Computed values

monoclinic Fr₃YLu₂S₆ (C2/m, no. 12)
functional: vdW-DF-cx
remark: doubtful: it includes the strain energy of another functional's geometry
mixing enthalpy with respect to R3̄m FrLuS₂ and R3̄m FrYS₂: 0.637 meV per atom